First-principles data

Formula, Symmetry, Case, Functional, Bulk modulus [GPa], measured
FeWSi, No. 62, without spin polarization, r²SCAN, 291, -
CsCl-type MgY, -, -, r²SCAN, 44, bulk modulus 42 GPa (Voigt average from measured stiffnesses)
TaReO2(PO4)2, P-1, -, r²SCAN, 88, -
Re2Ni2Ir, P21/m, -, r²SCAN, 334, -